Relaxed structures from a DFT study of the reaction AlMe2* → AlMe* + Me* (further dissociation; following AlMe3 → AlMe2* + Me*; the grafted Al is bonded to three Cu of the surface) on bare Cu(111)

They can include metastable forms and reference structures, such as a clean host or a free molecule. Learned potentials proposed many of the starting structures, and made any amorphous part.

A slab (AlC3Cu64H9), relaxed in r2SCAN+rVV10 with the first 32 atoms held:
77
Lattice="10.07 0 0 -5.035 8.7209 0 0 0 22.5" pbc="T T F"
Cu 0 1.454 6
Cu 2.518 1.454 6
Cu 5.035 1.454 6
Cu 7.553 1.454 6
Cu -1.259 3.634 6
Cu 1.259 3.634 6
Cu 3.776 3.634 6
Cu 6.294 3.634 6
Cu -2.517 5.814 6
Cu 0 5.814 6
Cu 2.517 5.814 6
Cu 5.035 5.814 6
Cu -3.776 7.994 6
Cu -1.259 7.994 6
Cu 1.259 7.994 6
Cu 3.776 7.994 6
Cu 1.259 0.727 8.056
Cu 3.776 0.727 8.056
Cu 6.294 0.727 8.056
Cu 8.811 0.727 8.056
Cu 0 2.907 8.056
Cu 2.517 2.907 8.056
Cu 5.035 2.907 8.056
Cu 7.552 2.907 8.056
Cu -1.259 5.087 8.056
Cu 1.259 5.087 8.056
Cu 3.776 5.087 8.056
Cu 6.294 5.087 8.056
Cu -2.518 7.267 8.056
Cu 0 7.267 8.056
Cu 2.518 7.267 8.056
Cu 5.035 7.267 8.056
Cu 2.514 0.003 10.095
Cu 5.041 0.02 10.146
Cu 7.545 0.004 10.105
Cu 10.048 0.002 10.123
Cu 1.253 2.186 10.065
Cu 3.767 2.183 10.105
Cu 6.302 2.174 10.128
Cu 8.797 2.176 10.105
Cu -0.004 4.365 10.061
Cu 2.539 4.352 10.099
Cu 5.032 4.362 10.1
Cu 7.524 4.355 10.119
Cu -3.773 6.546 10.096
Cu -1.257 6.534 10.104
Cu 1.246 6.551 10.12
Cu 3.763 6.562 10.111
Cu 2.475 1.443 12.134
Cu 0.027 1.473 12.138
Cu -1.289 3.65 12.113
Cu 1.293 3.655 12.091
Cu -2.528 5.822 12.138
Cu 2.52 5.788 12.116
Cu 5.033 5.852 12.101
Cu -3.784 7.996 12.14
Cu -1.272 7.988 12.121
Cu 7.591 1.427 12.206
Cu 4.997 1.482 12.181
Cu 3.785 3.643 12.205
Cu 6.279 3.636 12.202
Cu -0.009 5.79 12.172
Cu 1.262 7.996 12.192
Cu 3.756 7.999 12.219
C 5.047 2.862 13.87
C 2.434 8.685 13.889
Al 0.053 3.066 14
H 7.426 0.972 14.328
H 5.031 1.846 14.294
H 4.178 3.379 14.304
H 5.934 3.357 14.297
H 1.563 8.139 14.288
H 3.316 8.199 14.328
C -0.018 2.994 15.944
H -0.883 2.417 16.281
H 0.879 2.516 16.349
H -0.093 3.994 16.378

A slab (AlC3Cu64H9), relaxed in r2SCAN+rVV10 with the first 32 atoms held:
77
Lattice="10.07 0 0 -5.035 8.7209 0 0 0 22.5" pbc="T T F"
Cu 0 1.454 6
Cu 2.518 1.454 6
Cu 5.035 1.454 6
Cu 7.553 1.454 6
Cu -1.259 3.634 6
Cu 1.259 3.634 6
Cu 3.776 3.634 6
Cu 6.294 3.634 6
Cu -2.517 5.814 6
Cu 0 5.814 6
Cu 2.517 5.814 6
Cu 5.035 5.814 6
Cu -3.776 7.994 6
Cu -1.259 7.994 6
Cu 1.259 7.994 6
Cu 3.776 7.994 6
Cu 1.259 0.727 8.056
Cu 3.776 0.727 8.056
Cu 6.294 0.727 8.056
Cu 8.811 0.727 8.056
Cu 0 2.907 8.056
Cu 2.517 2.907 8.056
Cu 5.035 2.907 8.056
Cu 7.552 2.907 8.056
Cu -1.259 5.087 8.056
Cu 1.259 5.087 8.056
Cu 3.776 5.087 8.056
Cu 6.294 5.087 8.056
Cu -2.518 7.267 8.056
Cu 0 7.267 8.056
Cu 2.518 7.267 8.056
Cu 5.035 7.267 8.056
Cu -0.001 4.368 10.045
Cu 2.513 0.001 10.09
Cu 5.026 0.032 10.125
Cu 7.547 0.002 10.101
Cu 10.058 0.006 10.117
Cu -1.259 2.19 10.11
Cu 1.224 2.171 10.114
Cu 3.77 2.19 10.099
Cu 6.313 2.172 10.138
Cu 2.535 4.353 10.117
Cu 5.029 4.358 10.1
Cu 7.528 4.354 10.131
Cu -1.266 6.541 10.084
Cu 1.256 6.535 10.081
Cu 6.291 6.535 10.098
Cu 3.758 6.565 10.138
Cu 2.487 1.432 12.102
Cu 1.279 3.613 12.106
Cu -1.256 3.674 12.127
Cu 5.03 5.841 12.103
Cu -0.017 5.862 12.104
Cu -3.755 7.975 12.113
Cu -1.273 8.005 12.136
Cu 1.226 7.982 12.102
Cu 7.592 1.43 12.174
Cu 5.028 1.465 12.2
Cu 3.781 3.632 12.205
Cu 6.285 3.633 12.205
Cu -2.515 5.819 12.167
Cu 2.483 5.801 12.172
Cu 3.768 7.994 12.212
Cu -0.007 1.458 12.254
C 8.725 0.655 13.897
C 5.058 2.882 13.872
Al 0.133 4.474 14
H -0.459 1.125 14.347
H 7.852 1.178 14.317
H 5.047 1.866 14.3
H 4.183 3.39 14.303
H 5.941 3.383 14.3
H 3.653 8.356 14.311
C 0.105 4.337 15.943
H 0.554 3.395 16.271
H -0.919 4.377 16.325
H 0.668 5.154 16.404

A slab (AlC3Cu64H9), relaxed in r2SCAN+rVV10 with the first 32 atoms held:
77
Lattice="10.07 0 0 -5.035 8.7209 0 0 0 22.5" pbc="T T F"
Cu 0 1.454 6
Cu 2.518 1.454 6
Cu 5.035 1.454 6
Cu 7.553 1.454 6
Cu -1.259 3.634 6
Cu 1.259 3.634 6
Cu 3.776 3.634 6
Cu 6.294 3.634 6
Cu -2.517 5.814 6
Cu 0 5.814 6
Cu 2.517 5.814 6
Cu 5.035 5.814 6
Cu -3.776 7.994 6
Cu -1.259 7.994 6
Cu 1.259 7.994 6
Cu 3.776 7.994 6
Cu 1.259 0.727 8.056
Cu 3.776 0.727 8.056
Cu 6.294 0.727 8.056
Cu 8.811 0.727 8.056
Cu 0 2.907 8.056
Cu 2.517 2.907 8.056
Cu 5.035 2.907 8.056
Cu 7.552 2.907 8.056
Cu -1.259 5.087 8.056
Cu 1.259 5.087 8.056
Cu 3.776 5.087 8.056
Cu 6.294 5.087 8.056
Cu -2.518 7.267 8.056
Cu 0 7.267 8.056
Cu 2.518 7.267 8.056
Cu 5.035 7.267 8.056
Cu 8.809 2.18 10.044
Cu 5.026 0.029 10.122
Cu 1.255 2.219 10.11
Cu 3.768 2.186 10.098
Cu 6.282 2.19 10.1
Cu 7.526 4.345 10.129
Cu -0.009 4.361 10.111
Cu 2.53 4.354 10.14
Cu 5.032 4.369 10.103
Cu -3.774 6.544 10.089
Cu -1.238 6.524 10.123
Cu 1.248 6.539 10.098
Cu 3.742 6.541 10.138
Cu -2.526 8.719 10.087
Cu 2.518 8.717 10.082
Cu 5.029 8.718 10.085
Cu 0.039 1.441 12.091
Cu 2.495 1.435 12.1
Cu 7.531 1.434 12.08
Cu -1.296 3.609 12.138
Cu -2.52 5.815 12.129
Cu 5.035 5.859 12.102
Cu -3.774 7.99 12.142
Cu -1.269 7.993 12.124
Cu 1.247 8.031 12.105
Cu 5.013 1.464 12.21
Cu 1.243 3.64 12.231
Cu 3.809 3.621 12.168
Cu 6.283 3.637 12.241
Cu 0.002 5.812 12.207
Cu 2.503 5.826 12.196
Cu 3.774 8.035 12.184
C 4.877 2.977 13.897
C 1.336 5.153 13.888
Al 8.827 1.943 13.992
H 4.9 1.957 14.308
H 3.981 3.453 14.325
H 5.736 3.506 14.334
H 1.371 4.146 14.329
H 0.446 5.64 14.313
H 2.2 5.697 14.302
C 8.803 2.036 15.936
H 7.8 2.268 16.303
H -0.591 2.815 16.3
H 9.113 1.088 16.383

A slab (AlC3Cu64H9), relaxed in r2SCAN+rVV10 with the first 32 atoms held:
77
Lattice="10.07 0 0 -5.035 8.7209 0 0 0 22.5" pbc="T T F"
Cu 0 1.454 6
Cu 2.518 1.454 6
Cu 5.035 1.454 6
Cu 7.552 1.454 6
Cu -1.259 3.634 6
Cu 1.259 3.634 6
Cu 3.776 3.634 6
Cu 6.294 3.634 6
Cu -2.518 5.814 6
Cu 0 5.814 6
Cu 2.518 5.814 6
Cu 5.035 5.814 6
Cu -3.776 7.994 6
Cu -1.259 7.994 6
Cu 1.259 7.994 6
Cu 3.776 7.994 6
Cu 1.259 0.727 8.056
Cu 3.776 0.727 8.056
Cu 6.294 0.727 8.056
Cu 8.811 0.727 8.056
Cu 0 2.907 8.056
Cu 2.518 2.907 8.056
Cu 5.035 2.907 8.056
Cu 7.552 2.907 8.056
Cu -1.259 5.087 8.056
Cu 1.259 5.087 8.056
Cu 3.776 5.087 8.056
Cu 6.294 5.087 8.056
Cu -2.518 7.267 8.056
Cu 0 7.267 8.056
Cu 2.518 7.267 8.056
Cu 5.035 7.267 8.056
Cu 2.517 0.005 10.089
Cu 5.031 0.028 10.135
Cu 10.06 0.006 10.109
Cu -1.261 2.191 10.109
Cu 1.229 2.174 10.115
Cu 3.773 2.193 10.106
Cu 6.311 2.17 10.134
Cu 2.536 4.349 10.103
Cu 7.526 4.35 10.135
Cu 0 4.367 10.069
Cu 5.023 4.357 10.106
Cu -1.263 6.543 10.083
Cu 1.253 6.537 10.069
Cu 6.289 6.539 10.09
Cu 3.767 6.57 10.115
Cu 2.507 8.718 10.109
Cu 2.487 1.437 12.104
Cu 1.256 3.619 12.12
Cu -1.244 3.682 12.135
Cu -2.532 5.824 12.138
Cu -0.04 5.837 12.115
Cu 2.53 5.824 12.12
Cu 5.034 5.848 12.104
Cu -3.755 7.982 12.111
Cu -1.275 8.001 12.138
Cu 1.224 7.957 12.136
Cu 7.589 1.432 12.167
Cu -0.008 1.451 12.215
Cu 5.028 1.466 12.198
Cu 3.763 3.641 12.243
Cu 6.28 3.633 12.197
Cu 3.775 8.002 12.215
C 8.754 0.76 13.881
C 5.11 2.863 13.879
Al 1.223 5.111 14.001
H -0.442 1.269 14.313
H 7.873 1.268 14.303
H 5.116 1.843 14.296
H 4.243 3.365 14.331
H 5.997 3.367 14.296
H 3.716 8.468 14.312
C 1.258 5.086 15.948
H 1.563 4.105 16.323
H 1.962 5.826 16.339
H 0.272 5.311 16.361
